DFT results

Formula	Symmetry	Case	Theory	Remark	Result
HfZrO4	Pc	Mg on Hf's site next to Ti on Hf's site, polar orthorhombic phase, Hf and Zr in alternate (001) planes, charge -2	r²SCAN	such values missed their lab check	initial-state O 1s binding-energy shift from the perfect crystal (one atom 0.9 Å from the defect's centre) -0.05 eV; initial-state O 1s binding-energy shift from the perfect crystal (one atom 2.1 Å from the defect's centre) -0.63 eV; initial-state O 1s binding-energy shift from the perfect crystal (one atom 2.4 Å from the defect's centre) -0.72 eV; initial-state O 1s binding-energy shift from the perfect crystal (one atom 2.5 Å from the defect's centre) -0.09 eV; initial-state O 1s binding-energy shift from the perfect crystal (one atom 2.6 Å from the defect's centre) -0.26 eV; initial-state O 1s binding-energy shift from the perfect crystal (one atom 2.8 Å from the defect's centre) -0.56 eV
monoclinic hafnium(IV) oxide	No. 14	Mg–S complex (MgHf–SO), O site (3 × Hf, 2.04–2.14 Å), q = +2	r²SCAN	such values missed their lab check	initial-state O 1s binding-energy shift from the perfect crystal (one atom 3.2 Å from the defect's centre) 0.56 eV; initial-state O 1s binding-energy shift from the perfect crystal (one atom 3.3 Å from the defect's centre) 0.60 eV; initial-state O 1s binding-energy shift from the perfect crystal (one atom 3.5 Å from the defect's centre) 0.50 eV; initial-state O 1s binding-energy shift from the perfect crystal (one atom 3.7 Å from the defect's centre) 0.46 eV; initial-state O 1s binding-energy shift from the perfect crystal (one atom 3.8 Å from the defect's centre) 0.92 eV; initial-state O 1s binding-energy shift from the perfect crystal (one atom 4.7 Å from the defect's centre) 0.56 eV
baddeleyite (zirconium(IV) oxide)	-	Sc–vacancy complex (ScZr–VO), O site (3 × Zr, 2.05–2.16 Å), q = +1	r²SCAN	such values missed their lab check	initial-state O 1s binding-energy shift from the perfect crystal (one atom 3.1 Å from the defect's centre, the lower in value of 2 sorts there) 0.04 eV; initial-state O 1s binding-energy shift from the perfect crystal (one atom 3.1 Å from the defect's centre, the higher in value of 2 sorts there) 0.19 eV; initial-state O 1s binding-energy shift from the perfect crystal (one atom 3.2 Å from the defect's centre) 0.34 eV; initial-state O 1s binding-energy shift from the perfect crystal (one atom 3.3 Å from the defect's centre, the lower in value of 2 sorts there) 0.18 eV; initial-state O 1s binding-energy shift from the perfect crystal (one atom 3.3 Å from the defect's centre, the higher in value of 2 sorts there) 0.64 eV; initial-state O 1s binding-energy shift from the perfect crystal (one atom 4.2 Å from the defect's centre) 0.15 eV